compound & system & theory & remark & activation energy for reaction out of the adsorbed state from the Arrhenius equation at 400 °C [eV] & decadic logarithm of the rate coefficient in s⁻¹ for reaction out of the adsorbed state at 400 °C & log k$_b$ (base 10, backward reaction, s⁻¹) at 400 °C & activation energy from the local Arrhenius slope for gaseous product desorption at 400 °C [eV] & lg(k$_{des}$/s⁻¹) for gaseous product desorption, T = 400 °C & log10 of the reactive uptake coefficient at 400 °C \\
\hline
amorphous SiO$_2$ with 4.1 OH/nm² & reaction O-H* + MoO2Cl2 → O-MoO2Cl* + HCl at a full inhibitor layer of butyltrihydroxysilane (bound by Si(nBu)(OH)3 + H* → SiC4H11O2* + H2O; 2.8 per nm²), less one molecule per cell,, 1.45 nm² supercell, gas pressure 10 Pa & transition-state theory on HSE06-D3(BJ)//r2SCAN+rVV10 & not checked against measurements; one patch of a glass that a learned potential made; the slab has a lower form; with estimated vibrations & 0.46 & 9.8 & 9.4 & 0.42 & 13.1 & -0.9 \\